Simulation summary

Calculations on cubic V₂SiO₄ [Fd3̄m, no. 227] with HSE06 yield a largest magnitude of the magnetisation integrated over one V-centred atomic sphere of 2.15 μB.
Calculations on tetragonal CaMnSe₂O₈ [I4̄m2, no. 119] with HSE06 yield a largest magnitude of the magnetisation integrated over one Mn-centred atomic sphere of 4.45 μB.